r2SCAN run on InGaZnO4 (amorphous, low density, 5.53 g/cm³), O atom (bonded to 1 In and 2 Ga; 2.78 Å from the defect) at an O vacancy holding two H (charge 0; as two H on metals; the missing O was bonded to 3 In and 1 Ga; nearest metals Ga at 1.9 Å, In at 2.3 Å, In at 2.4 Å, In at 2.8 Å and In at 3.6 Å) (remark: such values missed their lab check; a learned potential made the glass; includes a lasting rearrangement of the glass) finished: quadrupole coupling C_Q of ¹⁷O = 5.47 MHz, field-gradient asymmetry η = 0.21